{"compound": "bare Si(100), with buckled dimers (p(2×2)) versus amorphous Si2N2O with 1.7 NH2, 3.4 OH and 3.4 NH per nm²", "system": "initial uptake of methylsilane with no inhibitor, precursor at 10 Pa", "method": "transition-state theory on r²SCAN+rVV10 (no better than guessing on published processes)", "remark": "this method missed its lab check on sticking probabilities; first steps on ideal surfaces, not a film's selectivity; one patch of a glass that a learned potential made; the limits are for a further step that takes 1 s or no time; the slab has a lower form; this approach missed its lab check on selectivity; uptake on bare Si may be too low", "lower limit of the log10 uptake rate ratio (bare Si/Si2N2O) at 600 °C": 6.3, "upper bound on log10 of the ratio of the uptake rate on bare Si to that on Si2N2O at 600 °C": 7.3}